rev-vdW-DF2 predicts that the niobium tantalum vanadium nitride Nb3TaVN5 in Cm (remark: doubtful: it includes the strain energy of another functional's geometry) has an energy relative to the composition-weighted average of Nb3V2N5 and Nb3Ta2N5 in their Cm forms of 7.038 meV/atom.